formula, symmetry, theory, remark, formation energy per atom [eV/atom]
AuCl2Cu, "P4/mmm, no. 123", GGA-PBEsol, doubtful: it includes the strain energy of another functional's geometry, 0.08
O6SnSr2Ti, "P4/mbm, no. 127", SCAN, doubtful: it includes the strain energy of another functional's geometry, -3.02